Computed values

Zn<sub>3</sub>CuS<sub>4</sub> in P-43m, #215 / PET-OMAD-S (machine-learned potential) / heat of formation: -0.6 eV/atom
Li<sub>3</sub>MoO<sub>3</sub>F<sub>3</sub> in R3, #146 / LDA / heat of formation: -2.8 eV/atom
CdHgSe<sub>2</sub> in Cm, #8 / r²SCAN / heat of formation: -0.5 eV/atom
Zr2GaC in R3m / GGA-PBEsol / heat of formation: -0.8 eV/atom
ScBiSe3 in P21/m / PET-OMAD-S (machine-learned potential) / heat of formation: -1.0 eV/atom
TaW<sub>3</sub>Se<sub>6</sub>Te<sub>2</sub> in Pmm2, #25 / r2SCAN-L (remark: doubtful: it includes the strain energy of another functional's geometry) / heat of formation: -0.5 eV/atom
AuAsTe in Cm, #8 / mBEEF (remark: doubtful: it includes the strain energy of another functional's geometry) / heat of formation: -0.1 eV/atom
YNiAl<sub>5</sub> in P4/mmm, #123 / r²SCAN / heat of formation: -0.5 eV/atom
K<sub>4</sub>Zn<sub>2</sub>PbSn in Amm2, #38 / GGA-PBEsol / heat of formation: -0.1 eV/atom
Mg<sub>3</sub>YLu<sub>3</sub>Co<sub>2</sub> in Pm, #6 / GGA-PBEsol / heat of formation: -0.1 eV/atom
Hf<sub>2</sub>FeIr<sub>2</sub>CoGa<sub>2</sub> in P-4m2, #115 / HSE (remark: doubtful: it includes the strain energy of another functional's geometry) / heat of formation: -0.7 eV/atom
Sn<sub>4</sub>SiGe<sub>3</sub> in P3m1, #156 / r²SCAN / heat of formation: 0.1 eV/atom